Calculated properties

Al2 Cu1 in #140, isolated 0.75 nm thick (101) slab, 12 atomic layers, both faces Al-terminated and cut 0.34 Å above the next Cu layer, with 4.3 O atoms/nm² adsorbed in an ordered layer on the top face by DFT-r2SCAN (remark: this method missed its lab check on elements' work functions) -> electron work function W, mean of the top and bottom sides 4.54 eV
As dangling-bond defect (backbonds to one As, one Ga and one In) with the dangling-bond As exchanged for S, near the interface of Al2O3 on As-terminated In0.5Ga0.5As(001), 1.3 Å into the In0.5Ga0.5As from interface 2, the lower As-terminated (001) face of In0.5Ga0.5As against Al2O3 by HISS (remark: one site in one model; not checked against measurements) -> passivation reaction energy (negative if exothermic) exchanging atoms with orthorhombic S8 and grey As (Fermi level at mid-gap of In0.5Ga0.5As) -0.69 eV
free monolayer of h-BN, one impact of a neutral 25 eV F atom, incident along the normal, on a line that passes 0.71 Å from B at the top and 0.73 Å from N at the top, slab at 0 K, depths below the host's highest atom, negative above it by r2SCAN molecular dynamics (remark: one trajectory, not a mean) -> depth of the incident particle at 0.6 fs -2.96 Å, depth of the incident particle at 4.5 fs -2.33 Å, depth of the incident particle at 8.4 fs -1.70 Å, depth of the incident particle at 12.4 fs -1.08 Å, depth of the incident particle at 15.1 fs -0.75 Å, depth of the incident particle at 20.8 fs -0.43 Å
hydroxylated w-ZnO(0001) with a bridging OH coverage of 5.6 nm⁻², C atom (bonded to 2 H and C, and to Zn of the surface) of intact adsorbed C2H4, coverage 0.92 per nm² by r2SCAN ΔSCF on r2SCAN+rVV10 geometries (remark: not checked against measurements; the slab has an unscreened polarization field; a bond of the surface opens) -> C 1s core-level shift (CLS) from the line of C with bonds to 2 H and to C in gas-phase C2H4 -4.28 eV, C 1s BE shift due to initial-state effects (ref. C bound to 2 H and C in C2H4 vapour) -2.13 eV, ΔBE_final-state(C 1s) vs. C bonded to 2 H and C in C2H4(g) -2.15 eV
β-Si3N4(0001) with 6.0 NH2 and 6.0 NH per nm², etch step (*N)2(*NH)SiF + HF(g) → (*N)2SiF2···*NH2 (HF adding across the Si-N back bond (to *NH); biaxially strained by -4%), 1.38 nm² cell by HSE06-D3(BJ)//r2SCAN+rVV10 (remark: not checked against measurements) -> E_ads of the reactant (negative if bound) -0.83 eV
wurtzite GaN, Ge substitutional on Ga adjacent to an As substitutional on N, charge +1, atom: Ge with 3 N at 1.88 Å and 1 As at 2.24 Å, part of the defect by r2SCAN ΔSCF (remark: such values missed their lab check) -> Ge 2p core-level binding energy shift relative to substitutional Ge on the Ga site in charge state +1 -0.36 eV, initial-state contribution to the Ge 2p core-level shift relative to substitutional Ge on the Ga site in charge state +1 -0.13 eV, final-state component of the Ge 2p CLS (vs. Ge_Ga with q = +1) -0.23 eV
gaseous Si(OMe)3(OtBu), name: (tert-butoxy)trimethoxysilane by G0W0@ωB97X-D3(BJ)//ωB97X-D3(BJ) -> vertical ionization energy from occupied level 7 (counted from the HOMO, degenerate levels as one) 12.7 eV, vertical ionization energy from occupied level 8 (counted from the HOMO, degenerate levels as one) 13.1 eV, vertical ionization energy from occupied level 9 (counted from the HOMO, degenerate levels as one) 13.6 eV, vertical ionization energy from occupied level 10 (counted from the HOMO, degenerate levels as one) 14.1 eV, vertical ionization energy from occupied level 11 (counted from the HOMO, degenerate levels as one) 15.1 eV, vertical ionization energy from occupied level 12 (counted from the HOMO, degenerate levels as one) 15.1 eV
B2 Ti1 in #191, Rh dissolved, rich limits set by the pure elements or spontaneous vacancies, ignoring other compounds by RPBE on r2SCAN geometries (remark: not checked against measurements; may not be converged with the cell's size; this route is in doubt) -> activation energy for interstitial diffusion at equilibrium under Ti-rich conditions, referenced to the most stable site 5.98 eV, activation energy for interstitial diffusion at equilibrium under B-rich conditions, referenced to the most stable site 8.84 eV
N substituting for O near the a-Al2O3/a-In3GaZn2O8 interface, 0.1 Å into the amorphous In3GaZn2O8 from interface 1, at a site bonded to 1 Al + 1 Ga + 1 In by DFT-HSE06 (remark: one site in one model; one charge is only metastable; the glass itself may hold the carrier; includes a wider rearrangement of the stack; not converged with the cell's size; its depth differs with its charge; this method missed its lab check; includes rebonding) -> charge transition level above the a-In3GaZn2O8 VBM for +1 → +2, at the fixed geometry of the initial charge state 0.15 eV, E_rel (q: +1 → +2, after the vertical transition) 2.36 eV, ΔQ (+2/+1) 27.8 amu^½ Å
a Ge vacancy near the interface of SiO2 on Ge(001), 2.0 Å into the Ge from interface 1, at a site bonded to 4 Ge by DFT-HSE06 (remark: one site in one model; a metastable level; not converged with the cell's size; this method missed its lab check) -> thermodynamic charge-state transition energy (-1/-2) measured from the valence band top of amorphous SiO2 3.49 eV, conduction band minimum of amorphous SiO2 minus the (-1/-2) charge transition level 3.99 eV
the reaction CH3OH* → CH2OH* + H* on Mo(110) precovered with 3.6 PF3 per nm², 1.12 nm² cell by optB88-vdW//rev-vdW-DF2 (remark: not checked against measurements) -> energy of reaction with all species adsorbed separately -0.30 eV
aqueous conversion of [Ge(C6H4O2)2(OH)(H2O)]⁻ (octahedral, singlet, ligand bound by 4 phenolic O) to [Ge(C6H4O2)(C6H5O2)(OH)2]⁻ (trigonal bipyramidal, singlet, ligand bound by 3 phenolic O, protonated at phenolic O), balanced by liquid water; ligand, in any protonation state: catecholate by LC-ωPBE-D3(BJ)/SMD//B3LYP-D4 with no outer waters (remark: not checked against measurements) -> standard Gibbs free energy change at 25 °C 7.1 kJ/mol